## TiGe2O6 (space group P-31m), on the lattice of ZrGe2O6
MACE-MPA-0 (machine-learned potential) results
shear modulus (VRH average): 90.09 GPa
Young's modulus E in the Hill approximation: 220.3 GPa
elastic stiffness coefficient c11: 273.5 GPa
elastic stiffness coefficient c12: 108.9 GPa
elastic stiffness coefficient c13: 54.57 GPa
elastic stiffness coefficient c33: 224.9 GPa

## CrRh₄ (space group I4/m)
r²SCAN results
density of states N(E) averaged over approximately EF ± 0.2 eV: 0.957 states/eV per atom
spin polarization P close to the Fermi level: 23.95 %
largest atomic spin magnetic moment: 2.934 μ_B